NTa2 (R-3m) by PBEsol -> atomic volume 13.2 Å³ per atom
HfS3SeSn (P3m1) by SevenNet-l3i5+D3(BJ) (machine-learned potential) -> atomic volume 22.9 Å³ per atom
N2WZr (P-6m2) by PBEsol -> atomic volume 11.0 Å³ per atom
ordered W0.5Mo0.5Se0.5S0.5Te (P3m1), (2,2) superlattice by LDA -> atomic volume 20.9 Å³ per atom
FeCo2Mn (P4/mmm) by PBEsol (remark: doubtful) -> atomic volume 10.5 Å³ per atom
SiGe (Pmma), 4 + 4 superlattice by PET-OMat-S (machine-learned potential) -> atomic volume 22.0 Å³ per atom
CuAu-ordered Ga0.5In0.5P (P-4m2) by PET-MAD-S 1.6 (machine-learned potential) -> atomic volume 22.9 Å³ per atom
HgAlGaS4 (P2), 2 + 2 superlattice by MACE-MPA-0 (machine-learned potential) -> atomic volume 23.7 Å³ per atom
VW (Pm-3m), 1 + 1 superlattice by PBE -> atomic volume 14.6 Å³ per atom
Zr3Nb3Hg2 (R32), 1 + 1 superlattice by PBEsol -> atomic volume 19.4 Å³ per atom
BiIn2Sb (R3m) by PET-MAD-S 1.6 (machine-learned potential) -> atomic volume 36.6 Å³ per atom
ordered Al0.5Ga0.5P (P-4m2), (3,3) superlattice by GFN1-xTB (tight binding) -> atomic volume 21.9 Å³ per atom
ordered Ba0.5Sr0.5PtAl (Pmm2), (1,1) superlattice by PBE -> atomic volume 26.5 Å³ per atom
ordered In0.5Al0.5N (Cm) by PET-OMat-S (machine-learned potential) -> atomic volume 13.1 Å³ per atom
ordered TlAlS0.5Se1.5 (P3m1) by PET-OMAD-S+D3(BJ) (machine-learned potential) -> atomic volume 24.7 Å³ per atom
CdZnSeTe (Pmm2) by PBEsol -> atomic volume 27.8 Å³ per atom